Within r2SCAN meta-GGA, Pt4Si [No. 87] is found to have a volume per atom of 15 Å³ per atom. Ga2Pt7Ca3 [No. 166] was studied in r2SCAN meta-GGA, where its volume per atom equals 18 Å³ per atom. K4Ag3O6 [C2/m] was studied in r2SCAN meta-GGA, where its volume per atom equals 19 Å³ per atom. Within r2SCAN meta-GGA, VCu2LaBa2O8 [No. 123] is found to have a volume per atom of 13 Å³ per atom. Within r2SCAN meta-GGA, SnNiAgS4 [No. 74] is found to have a volume per atom of 20 Å³ per atom. AlAgSc [No. 189] was studied in r2SCAN meta-GGA, where its volume per atom equals 19 Å³ per atom. Within r2SCAN meta-GGA, ordered SrZr0.75Ti0.25O3 [No. 2] is found to have a volume per atom of 13 Å³ per atom. Rh2PdSn [I4/mmm] was studied in r2SCAN meta-GGA, where its volume per atom equals 15 Å³ per atom. Within r2SCAN meta-GGA, CoFeSb4 [No. 10] is found to have a volume per atom of 20 Å³ per atom. K3CoO3 [P63/m] was studied in r²SCAN+U, where its volume per atom equals 20 Å³ per atom. CuPO3 [Pbcm] was studied in r²SCAN+rVV10, where its volume per atom equals 13 Å³ per atom. Ta2LaCsO7 [No. 123] was studied in r2SCAN meta-GGA, where its volume per atom equals 16 Å³ per atom. Ir2CsSb2 [No. 139] was studied in r²SCAN+rVV10, where its volume per atom equals 27 Å³ per atom. C14H10FNO2 [No. 2] was studied in r²SCAN+rVV10, where its volume per atom equals 9 Å³ per atom. Ru2NiV [No. 123] was studied in r2SCAN meta-GGA, where its volume per atom equals 13 Å³ per atom. Within r2SCAN meta-GGA, Bi5Pd6Ca3 [No. 71] is found to have a volume per atom of 23 Å³ per atom. Within r²SCAN+rVV10, PdSeICl [No. 2] is found to have a volume per atom of 27 Å³ per atom. Mo2FeFrO8 [No. 147] was studied in r²SCAN+U, where its volume per atom equals 19 Å³ per atom. Ir4NaP12 [No. 204] was studied in r2SCAN meta-GGA, where its volume per atom equals 16 Å³ per atom. Within r²SCAN+rVV10, sodium hexabromoplatinate(IV) [No. 14] is found to have a volume per atom of 27 Å³ per atom. Within r²SCAN+U+rVV10, KMn2InCl8 [C2/m] is found to have a volume per atom of 26 Å³ per atom. Within r2SCAN meta-GGA, InYCa2O [No. 123] is found to have a volume per atom of 22 Å³ per atom. Within r2SCAN meta-GGA, Sn3Mo2Zr4C3 [No. 15] is found to have a volume per atom of 17 Å³ per atom. Within r2SCAN meta-GGA, MoV [No. 74] is found to have a volume per atom of 14 Å³ per atom.